[DFT-r2SCAN] diamond cubic Si in Fd-3m, C on Si's site next to interstitial N, charge -1, Cs symmetry, local vibrational mode: the 3rd highest of 5: isotope shift of the harmonic wavenumber (¹⁵N in place of ¹⁴N at the defect's N) = -2.4 cm-1, isotope shift of the harmonic wavenumber (¹³C in place of ¹²C at the defect's C) = -4.7 cm-1
[DFT-r2SCAN] ferroelectric orthorhombic hafnia, pair made of an Al substitutional on Hf and a Si substitutional on Hf, charge -3, C1 symmetry, local vibrational mode: the highest of 2, mainly a stretch of O-Si (remark: its lab check passed, but had no case like this): isotope shift of the harmonic wavenumber (³⁰Si in place of ²⁸Si at the defect's Si) = -4.9 cm-1, isotope shift of the harmonic wavenumber (¹⁸O in place of ¹⁶O at an O 1.68 Å from the defect's Si) = -26.1 cm-1
[DFT-r2SCAN] 4H-silicon carbide, Si-on-C antisite, 4H polytype, charge 0, C3v symmetry, local vibrational mode: the 2nd highest of 2, 2-fold degenerate, in a phonon gap (remark: its lab check passed, but had no case like this): isotope shift of the harmonic wavenumber (³⁰Si in place of ²⁸Si at the defect's Si) = -10.0 cm-1